[r2SCAN+rVV10] amorphous SiO2 with 4.1 OH per nm², band of the rock of CH3 bonded to Si (the higher in wavenumber of 2 such; 2 modes per cell) at the reacting site after the step O-H* + SiMe3(OEt) → O-SiMe2(OEt)* + CH4, 1.5 nm² cell (remark: one small patch, and a learned potential made the glass; the product may have lower forms): share of the named motion in the band = 62 %